{"compound": "an intermediate of the gas-phase oxidative addition Ru(Me-amd)2(CO) + HI → RuH(Me-amd)2I(CO)", "system": "singlet, with both the old and the new bonds; Me-amd: N,N'-dimethylacetamidinate", "method": "ωB97X-D3(BJ)", "d(I–H) for the bond broken by the reaction [Å]": 2.21, "Mayer bond order of the I–H bond broken in the reaction": 0.16, "Ru-I bond distance (bond that forms during the reaction) [Å]": 2.70, "Mayer bond index of the Ru-I bond that the reaction creates": 0.86, "Ru-H bond distance (bond that forms during the reaction) [Å]": 1.56, "Mayer bond index of the Ru-H bond that the reaction creates": 0.75}